Within DFT-PBEsol, N at the (10-13)[1-210] symmetric tilt grain boundary in hcp Ru (1.5 solute atoms per nm²) (remark: the same calculation in r2SCAN missed its lab check) is found to have an impurity segregation energy at its preferred segregation site, relative to its preferred site in bulk ruthenium (negative if bound) of -1.34 eV.